Simulation summary

According to r2SCAN+rVV10, a Pca2_1 Hf₀.₅Zr₀.₅O₂ (111) slab in vacuum (5 cation layers) (polar axis c, Hf and Zr in alternate planes, with 1 × (O replaced by N on the positive face and H⁺ added on the negative face) per 45 Å² cell) (remark: not checked against measurements) has an in-plane surface stress τ in the direction of the 7.14 Å cell vector (positive in tension) of 3.84 N/m, a surface stress perpendicular to the 7.14 Å cell edge (tensile positive) of 3.29 N/m and a magnitude of the surface shear stress along the 7.14 Å cell edge of 0.25 N/m.